{"formula": "Pd2Si", "sg": "P-62m", "case": "dissolved Ru, rich limits set by the pure elements or spontaneous vacancies, ignoring other compounds", "xc": "DFT-r2SCAN", "remark": "this method missed its lab check", "equilibrium activation energy Q for diffusion via Pd vacancies in the Pd-rich limit, measured from its lowest-energy site [eV]": 2.88, "equilibrium activation energy Q for diffusion via Pd vacancies in the Si-rich limit, measured from its lowest-energy site [eV]": 1.84}